{"compound": "YPd", "space_group": "Cmcm", "system": "-2.4% uniaxial strain along [010]", "method": "r²SCAN", "lattice constant a [Å]": 3.749, "lattice constant b [Å]": 10.21, "lattice constant c [Å]": 4.632, "density [g/cm³]": 7.319, "mean distance to the nearest neighbour [Å]": 2.838, "shortest distance from Pd to its first shell of neighbours [Å]": 2.838}